beta-silicon nitride, silicon-on-nitrogen antisite paired with aluminum incorporated on the silicon sublattice, charge state +4, Cs symmetry / PBEsol at r²SCAN's lattice / shortest Al–N bond length at the defect: 1.841 Å